Crystal, System, Theory, Quadrupole coupling eQVzz/h of ⁸⁷Sr [MHz], Net spin on the atom (in its Voronoi cell) [electrons]
baddeleyite (ZrO2), "V_O–Sr_Zr, charge -1, spin 1/2, on the O site with 3 Zr at a mean 2.09 Å, about C1 symmetry, nucleus: Sr with 6 O at 2.29 to 2.53 Å, part of the defect, 3.78 Å from the atom with the most spin", DD-PBE0 on HSE06 geometries, 94.5, 0.149